Computed values

Task: estimate the r²SCAN result for Fe4Ni4Rh5 (I4/m).
Answer: smallest nickel–nickel separation d_min 2.45 angstrom, d_NN(Ni–Rh) 2.53 angstrom and d_NN(Fe–Rh) 2.54 angstrom

Task: estimate the r²SCAN result for orthorhombic CaYZn₃ (#63).
Answer: heat of formation -0.3 eV/atom